Computed values

Be4Se3O (space group P-43m) by AM05 -> total (electronic + ionic) dielectric constant 9.7
NbW3 (space group Immm), at 8 GPa by AM05 -> density of electronic states g(E) within roughly 0.2 eV on either side of the Fermi level 0.378 states/eV per atom, mean carrier speed at the Fermi energy 8.125 10⁵ m/s